Simulation summary

r²SCAN run on Cs2GeI2Br4 (I4/mmm, tetragonal) finished: net magnetic moment μ = 0.00 μB per atom
r²SCAN+rVV10 run on RaHfBr6 (R-3) finished: formation energy from the elements = -1.88 eV per atom
r²SCAN+rVV10 run on Na2TiSb2O8 (C2/m, monoclinic) finished: density = 4.59 g cm⁻³, E_hull (compound itself excluded from the hull) = 118 meV per atom, energy of cohesion = 4.81 eV per atom
r²SCAN+rVV10 run on CsFeSe2 (C2/c, monoclinic) finished: V/N = 31.8 Å³/atom
r²SCAN run on Li6Hg2S5 (Fmm2, orthorhombic) finished: V/N = 21.3 Å³/atom
r²SCAN run on ZnIrF7 (Imma, orthorhombic) finished: V/N = 15.1 Å³/atom
HSE06 run on Cs2NaAlP2 (Ibam) finished: calculated energy gap = 2.28 eV
r²SCAN run on YReSi (P-62m, hexagonal) finished: B0 = 141 GPa
r²SCAN run on GdB2C2 (P4/mbm, tetragonal) finished: calculated energy gap = 0.00 eV
r²SCAN+U run on Lu4V3ReO14 (R-3m, rhombohedral) finished: V/N = 11.3 Å³/atom
r²SCAN+U run on CoBO3 (P6322, hexagonal), spin polarization neglected finished: calculated energy gap = 1.83 eV
r²SCAN+U run on Mn2CrOsO6 (R3) finished: formation energy from the elements = -1.87 eV per atom
r²SCAN run on Na2Si3TeO10 (P-1, triclinic) finished: net magnetic moment μ = 0.00 μB per atom
r²SCANh run on CaBe2N2 (I4/mcm, tetragonal) finished: net magnetic moment μ = 0.00 μB per atom
HSE06 run on RbLu2F7 (Cmmm, orthorhombic) finished: calculated energy gap = 8.72 eV
r²SCAN run on CsLiGeF6 (Imma) finished: formation energy from the elements = -2.88 eV per atom
HSE06 run on Tl2O3 (P21, monoclinic) finished: calculated energy gap = 0.22 eV [experiment: Tl2O3 (Ia-3): optical gap 1.6 eV]
r²SCAN+U run on BaMn3O4 (C2/m, monoclinic) finished: maximum local magnetic moment = 3.96 μB, magnetisation μ0M = 0.00 T, energetic preference for ferromagnetism over the lowest-lying alternative ordering = -110 meV per magnetic atom
PBE run on Y3As2 (P4/mbm) finished: formation energy from the elements = -1.22 eV per atom
PBE run on Mo2SbS2 (P21/m, monoclinic) finished: rigidity modulus = 50 GPa, Young's modulus = 124 GPa
PBE run on AuOCl (R-3, rhombohedral) finished: net magnetic moment μ = 0.00 μB per atom
r²SCAN run on PtRuO4 (Cmmm, orthorhombic) finished: V/N = 10.7 Å³/atom
r²SCAN+rVV10 run on WCl3 (R-3) finished: net magnetic moment μ = 0.00 μB per atom
HSE06 run on Fe2OsAs6 (Pnnm) finished: calculated direct gap Eg^dir = 1.52 eV